Computed values

FeNiCdZn (Pmm2, no. 25), +2.4% biaxial strain in the (001) plane, other dimensions held by MACE-MPA-0 (machine-learned potential) => elastic strain energy 12.14 meV/atom, average in-plane stress (σxx + σyy)/2 (tensile > 0) 5.201 GPa
HfSe2, sheet, +4% biaxial strain in its plane by DFT-PBE => elastic strain energy 33.05 meV/atom, avg. in-plane σ2D (tension > 0) 2.893 N/m
ordered Sn₀.₅Ge₀.₅O₂, free-standing 2D crystal, +1.6% uniaxial strain along a shortest lattice vector by DFT-PBEsol => elastic strain energy 2.635 meV/atom, uniaxial stress (tension positive) 2.067 N/m
ZnGeN₂ (P2₁/c, no. 14), +2% uniaxial strain along [100], other dimensions held by DFT (LDA) => elastic strain energy 3.669 meV/atom, longitudinal stress in uniaxial tension (+) or compression (−) 5.049 GPa
ordered Ge₁.₅Si₁.₅N₄ (P6̄, no. 174), +3% biaxial strain in the (0001) plane, other dimensions held by PET-OMAD-S (machine-learned potential) => elastic strain energy 30.23 meV/atom, average in-plane stress (σxx + σyy)/2 (tensile > 0) 13.44 GPa
Mg2TiGeO6 (R3), -0.8% biaxial strain in the (10-10) plane by MACE-MPA-0 (machine-learned potential) => elastic strain energy 1.217 meV/atom, average in-plane stress (σxx + σyy)/2 (tensile > 0) -2.366 GPa
BiSb₃Se₂Te₄ (Cm, no. 8), +2.25% uniaxial strain along [010], other dimensions held by PBE+D3(BJ) => elastic strain energy 3.766 meV/atom, longitudinal stress in uniaxial tension (+) or compression (−) 1.753 GPa
La₃AgSiS₇ (P6₃, no. 173), -1.5% biaxial strain in the (0001) plane, other dimensions held by DFT-PBE => elastic strain energy 4.823 meV/atom, average in-plane stress (σxx + σyy)/2 (tensile > 0) -2.173 GPa